Simulation summary

We ran rev-vdW-DF2 on atomic N on Cp-precovered Mo(110) (2.3 Cp/nm²) (periodic surface cell of 1.75 square nanometres) and found that its shortest N–Mo bond length between adsorbate and surface is 1.96 Å.